The (101) surface of Ru2Zn3Sn2 (space group Pnma) (ending in Zn over Ru) was studied in r²SCAN, where its average surface stress (fxx + fyy)/2 (positive in tension) equals 2.1 N/m. Within r²SCAN, Cu3Si(001) surface (space group #59) (terminated by Cu over Si) is found to have an average surface stress (fxx + fyy)/2 (positive in tension) of 1.5 N/m. Within r²SCAN, sarabauite CaSb10O10S6(10-1) surface (terminated by Sb over S) is found to have an average surface stress (fxx + fyy)/2 (positive in tension) of -0.1 N/m. Ca2Al3Si4(010) surface (space group #36) (terminated by Al over 2 Si) was studied in r²SCAN, where its average surface stress (fxx + fyy)/2 (positive in tension) equals 0.2 N/m. PrNiGe2(010) surface (space group #63) (terminated by Ge over Pr) was studied in r²SCAN, where its average surface stress (fxx + fyy)/2 (positive in tension) equals 0.4 N/m. Within r²SCAN, Y5Ge3(10-11) surface (space group #193) (terminated by a half-occupied layer of Y over Ge) is found to have an average surface stress (fxx + fyy)/2 (positive in tension) of 1.1 N/m. Y3Mg3Ir2Pt(10-10) surface (space group #189) (terminated by Y over Ir) was studied in r²SCAN, where its average surface stress (fxx + fyy)/2 (positive in tension) equals 0.5 N/m. Within r²SCAN, the (20-1) surface of HfAu4In (space group C2/m) (ending in half a plane of Au2In over HfAu2) is found to have an average surface stress (fxx + fyy)/2 (positive in tension) of 1.5 N/m. Nb2CrB2(201) surface (space group #127) (terminated by B over Nb) was studied in r²SCAN, where its average surface stress (fxx + fyy)/2 (positive in tension) equals 1.9 N/m. La9AlSn2(101) surface (space group #123) (terminated by a half-occupied layer of La over LaSn, 2 La and LaAl) was studied in r²SCAN, where its average surface stress (fxx + fyy)/2 (positive in tension) equals 1.1 N/m. BaAgScSe2S(130) surface (space group #63) (terminated by Ag over BaS) was studied in r²SCAN, where its average surface stress (fxx + fyy)/2 (positive in tension) equals 0.7 N/m. Within r2SCAN+rVV10, the (001) surface of LaBiOS2 (space group P4/nmm) (ending in S over Bi) is found to have an average surface stress (fxx + fyy)/2 (positive in tension) of 0.0 N/m. The (001) surface of TmNiGe2 (space group Cmcm) (ending in TmNiGe2 over TmNiGe2) was studied in r²SCAN, where its average surface stress (fxx + fyy)/2 (positive in tension) equals 2.5 N/m. Within r²SCAN, the (0001) surface of Ba4Nb2O9 (space group P63/m) (ending in half a plane of Ba over 3 O) is found to have an average surface stress (fxx + fyy)/2 (positive in tension) of 0.3 N/m. Within r²SCAN, a (010) slab of VO2(M1) (terminated by O over V) is found to have an average surface stress (fxx + fyy)/2 (positive in tension) of -0.3 N/m. CaAs3(010) surface (space group #2) (terminated by Ca over 2 As) was studied in r²SCAN, where its average surface stress (fxx + fyy)/2 (positive in tension) equals -0.5 N/m. HgSnSe(111) surface (space group #67) (terminated by a half-occupied layer of Hg over Sn) was studied in r2SCAN+rVV10, where its average surface stress (fxx + fyy)/2 (positive in tension) equals 0.1 N/m. Within r²SCAN, gamma-TiCu(100) surface (terminated by TiCu over TiCu) is found to have an average surface stress (fxx + fyy)/2 (positive in tension) of 2.2 N/m. Within r²SCAN, body-centered cubic Mo(100) surface (terminated by Mo over Mo) is found to have an average surface stress (fxx + fyy)/2 (positive in tension) of 2.4 N/m. HoGa2(10-10) surface (space group #191) (terminated by a half-occupied layer of Ho over Ga) was studied in r²SCAN, where its average surface stress (fxx + fyy)/2 (positive in tension) equals 0.5 N/m. Within r2SCAN+U, TiVO3(0001) surface (space group #148) (terminated by V over 3 O) is found to have an average surface stress (fxx + fyy)/2 (positive in tension) of -1.2 N/m. Within r²SCAN, the (101) surface of BaCu2Sb2 (space group I4/mmm) (ending in Sb over Cu, Ba and Sb) is found to have an average surface stress (fxx + fyy)/2 (positive in tension) of 1.4 N/m. LaCo2As2(103) surface (space group #139) (terminated by Co over As) was studied in r²SCAN, where its average surface stress (fxx + fyy)/2 (positive in tension) equals 0.6 N/m. Within r²SCAN, Sr2Rh3Ir(10-11) surface (space group #166) (terminated by a half-occupied layer of Rh over Sr) is found to have an average surface stress (fxx + fyy)/2 (positive in tension) of 2.0 N/m. Within r²SCAN, BaZn13(110) surface (space group #226) (terminated by a half-occupied layer of BaZn over Zn) is found to have an average surface stress (fxx + fyy)/2 (positive in tension) of 1.5 N/m. MnCu3(101) surface (space group #139) (terminated by a half-occupied layer of Cu over Cu and Mn) was studied in r²SCAN, where its average surface stress (fxx + fyy)/2 (positive in tension) equals 0.7 N/m. The (10-10) surface of LiErGe (space group P-62m) (ending in Er over Ge) was studied in r²SCAN, where its average surface stress (fxx + fyy)/2 (positive in tension) equals -0.1 N/m. Within r²SCAN, B2 NiGa(100) surface (space group #221) (terminated by a half-occupied layer of Ni over Ga) is found to have an average surface stress (fxx + fyy)/2 (positive in tension) of 1.2 N/m. TbPt4In(110) surface (space group #216) (terminated by a half-occupied layer of Pt over TbPt2In) was studied in r²SCAN, where its average surface stress (fxx + fyy)/2 (positive in tension) equals 2.2 N/m. Within r²SCAN, YbSn(001) surface (space group #123) (terminated by a half-occupied layer of Yb over Sn) is found to have an average surface stress (fxx + fyy)/2 (positive in tension) of -0.7 N/m. The (010) surface of La2Al4O9 (space group Pbam) (ending in La over 2 O and Al) was studied in r²SCAN, where its average surface stress (fxx + fyy)/2 (positive in tension) equals 0.9 N/m. The (100) surface of CuMnSbO6 (space group P42nm) (ending in 3 O over CuMnSb, pattern: 2 of 2 that end so) was studied in r2SCAN+U, where its average surface stress (fxx + fyy)/2 (positive in tension) equals 2.6 N/m.